r²SCAN with HSE06 band edges gives a Rh-for-In substitution in wurtzite indium nitride (at chemical potentials of -1.58 eV (Rh) and 0 eV (In) with respect to the elemental reference phases) (remark: an unsure finite-size correction; not converged with the cell's size; not checked against measurements) an E_form at the VBM (q = +3) of 2.73 eV.
r²SCAN with HSE06 band edges predicts that interstitial Au in rhombohedral lanthanum aluminate (dopant-favourable growth limit, μ_Au − μ_Au(elemental) = 0 eV) (remark: a lower state may be missing; an unsure finite-size correction; not checked against measurements) has an E_form at the VBM (q = +3) of 2.57 eV.
r²SCAN with HSE06 band edges predicts that substitutional Ce in diamond-cubic germanium [Fd-3m] (at chemical potentials of 0 eV (Ce) and 0 eV (Ge) with respect to the elemental reference phases) (remark: an unsure finite-size correction; not converged with the cell's size; not checked against measurements) has an E_form at the VBM (q = +2) of 2.22 eV, an E_form at the VBM (q = +1) of 1.45 eV, an E_form at the VBM (q = 0) of 1.66 eV, an E_form at the VBM (q = -1) of 1.79 eV, an E_form at the VBM (q = -2) of 2.88 eV and a defect formation energy at mid-gap of 1.41 eV.
hybrid DFT (HSE06) gives interstitial Ag in cubic scandium oxide [Ia-3] (each chemical potential set to the energy per atom of the pure element) (remark: a lower state may be missing; the guest may have taken a host atom's site; not checked against measurements) an E_form at the VBM (q = -1) of 11.07 eV.
r²SCAN with HSE06 band edges gives interstitial F in HZO [P-1] (alloy with ordered site occupancies, growth conditions best suited to forming the defect, μ_F − μ_F(elemental) = -2.81 eV) (remark: a lower state may be missing; the guest may have taken a host atom's site; not checked against measurements) an E_form at the VBM (q = +3) of -0.74 eV and an E_form at the VBM (q = +2) of -0.23 eV.
r²SCAN with HSE06 band edges gives Mn on Ga's site in Ga3AlP4 [P-43m] (an ordered alloy, in the growth that favours it most, with chemical potentials relative to the elements of -1.01 eV for Mn and -0.84 eV for Ga) (remark: the defect may not keep this charge in a larger cell; not checked against measurements) an E_form at the VBM (q = +2) of 1.29 eV and an E_form at the VBM (q = -2) of 4.63 eV.
hybrid DFT (HSE06) predicts that interstitial Au in zinc-blende BP [F-43m] (with the pure elements as reservoirs) (remark: a lower state may be missing; not converged with the cell's size; not checked against measurements) has an E_form at the VBM (q = -1) of 10.88 eV.
hybrid DFT (HSE06) gives As on O's site in rutile SnO2 [P42/mnm] (with the pure elements as reservoirs) (remark: not checked against measurements) an E_form at the VBM (q = +3) of -0.14 eV.
r²SCAN with HSE06 band edges predicts that a K-for-Zn substitution in orthorhombic ZnMgO2 [Pmc21] (ordered phase of the alloy, optimal growth conditions for incorporation, chemical potentials of -1.68 eV (K) and -2.18 eV (Zn) relative to their elemental references) (remark: the host itself is unstable; the chemical potentials are unsure; not converged with the cell's size; not checked against measurements) has an E_form at the VBM (q = +1) of 3.71 eV, an E_form at the VBM (q = -1) of 4.24 eV and a defect formation energy at mid-gap of 2.31 eV.
r²SCAN with HSE06 band edges gives a H-for-O substitution in cubic lanthanum oxide (at the chemical-potential limit giving the lowest formation energy, Δμ(H) = -1.09 eV, Δμ(O) = -6.12 eV (elemental references)) (remark: not checked against measurements) an E_form at the VBM (q = +1) of -3.78 eV and a defect formation energy at mid-gap of -1.32 eV.
r²SCAN+rVV10 with HSE06 band edges predicts that interstitial As in triclinic Ge4SeS3 [P-1] (alloy with ordered site occupancies, growth conditions best suited to forming the defect, μ_As − μ_As(elemental) = -0.16 eV) (remark: a lower state may be missing; not checked against measurements) has an E_form at the VBM (q = +3) of 1.21 eV, an E_form at the VBM (q = +2) of 1.58 eV, an E_form at the VBM (q = 0) of 2.16 eV, an E_form at the VBM (q = -1) of 2.47 eV, an E_form at the VBM (q = -3) of 6.37 eV and a defect formation energy at mid-gap of 1.67 eV.
r²SCAN with HSE06 band edges predicts that Co on Al's site in InAlP2 [P-4m2] (in the growth that favours it most, with chemical potentials relative to the elements of -0.38 eV for Co and -0.83 eV for Al) (remark: not converged with the cell's size; not checked against measurements) has an E_form at the VBM (q = +1) of 1.77 eV.
r²SCAN+rVV10 with HSE06 band edges predicts that interstitial Ta in monoclinic arsenic triselenide [C2/m] (dopant-favourable growth limit, μ_Ta − μ_Ta(elemental) = -2.43 eV) (remark: a lower state may be missing; the guest may have taken a host atom's site; an unsure finite-size correction; not checked against measurements) has an E_form at the VBM (q = +5) of 0.36 eV.
r²SCAN with HSE06 band edges gives interstitial Mo in luzonite AlGa3As4 (alloy with ordered site occupancies, growth conditions best suited to forming the defect, μ_Mo − μ_Mo(elemental) = -0.13 eV) (remark: a lower state may be missing; an unsure finite-size correction; not checked against measurements) an E_form at the VBM (q = +3) of 2.54 eV.
r²SCAN+rVV10 with HSE06 band edges predicts that a Ge-for-Te substitution in cubic CdMg3Te4 [P-43m] (ordered phase of the alloy, optimal growth conditions for incorporation, chemical potentials of 0 eV (Ge) and -1.03 eV (Te) relative to their elemental references) (remark: an unsure finite-size correction; not checked against measurements) has an E_form at the VBM (q = +4) of 0.80 eV.
r²SCAN with HSE06 band edges gives a Ga-for-Ti substitution in rhombohedral barium titanate [R3m] (at the chemical-potential limit giving the lowest formation energy, Δμ(Ga) = -3.99 eV, Δμ(Ti) = -8.9 eV (elemental references)) (remark: not checked against measurements) an E_form at the VBM (q = +1) of 1.13 eV.
r²SCAN with HSE06 band edges gives a Sn-for-Si substitution in α-silicon nitride (at the 6c position, 4 × N at ⟨d⟩ = 1.74 Å, under the growth limit most favourable to the dopant (Δμ_Sn = 0 eV, Δμ_Si = -1.6 eV, zero = pure element)) (remark: not converged with the cell's size; an unsure finite-size correction; not checked against measurements) an E_form at the VBM (q = -3) of 18.46 eV and an E_form at the VBM (q = -4) of 24.22 eV.
r²SCAN+rVV10 with HSE06 band edges predicts that a Re-for-Cd substitution in wurtzite cadmium selenide [P63mc] (at chemical potentials of 0 eV (Re) and 0 eV (Cd) with respect to the elemental reference phases) (remark: not checked against measurements) has an E_form at the VBM (q = +3) of 2.20 eV, an E_form at the VBM (q = +2) of 2.47 eV, an E_form at the VBM (q = +1) of 3.19 eV, an E_form at the VBM (q = 0) of 4.62 eV and a defect formation energy at mid-gap of 3.98 eV.
r²SCAN+rVV10 with HSE06 band edges predicts that interstitial Pt in cubic In4AsP3 [P-43m] (alloy with ordered site occupancies, growth conditions best suited to forming the defect, μ_Pt − μ_Pt(elemental) = -1.37 eV) (remark: a lower state may be missing; an unsure finite-size correction; not checked against measurements) has an E_form at the VBM (q = +3) of 3.09 eV.
r²SCAN with HSE06 band edges gives Au on Li's site in ferroelectric LiTaO3 [R3c] (in the growth that favours it most, with chemical potentials relative to the elements of 0 eV for Au and -3.31 eV for Li) (remark: an unsure finite-size correction; not checked against measurements) an E_form at the VBM (q = +4) of -5.72 eV.
r²SCAN with HSE06 band edges gives an Au-for-Al substitution in cubic aluminum phosphide (at the chemical-potential limit giving the lowest formation energy, Δμ(Au) = -0.12 eV, Δμ(Al) = -1.29 eV (elemental references)) (remark: the defect may not keep this charge in a larger cell; not checked against measurements) an E_form at the VBM (q = +2) of 2.21 eV.
hybrid DFT (HSE06) gives Hf on Mg's site in MgAl2O4 spinel [Fd-3m] (with the pure elements as reservoirs) (remark: a hybrid suits this metal reservoir poorly; not checked against measurements) an E_form at the VBM (q = -1) of 12.10 eV.
r²SCAN+rVV10 with HSE06 band edges predicts that interstitial Mn in orthorhombic GeAsSe [Pnna] (dopant-favourable growth limit, μ_Mn − μ_Mn(elemental) = -1.49 eV) (remark: a lower state may be missing; the defect may not keep this charge in a larger cell; not checked against measurements) has an E_form at the VBM (q = -4) of 11.13 eV.
r²SCAN+rVV10 with HSE06 band edges gives an Au-for-Mo substitution in alpha-molybdenum trioxide (at the chemical-potential limit giving the lowest formation energy, Δμ(Au) = 0 eV, Δμ(Mo) = -4.98 eV (elemental references)) (remark: not checked against measurements) an E_form at the VBM (q = +1) of 4.48 eV, an E_form at the VBM (q = 0) of 5.53 eV, an E_form at the VBM (q = -1) of 7.84 eV, an E_form at the VBM (q = -2) of 10.77 eV, an E_form at the VBM (q = -3) of 12.53 eV and an E_form at the VBM (q = -4) of 15.49 eV.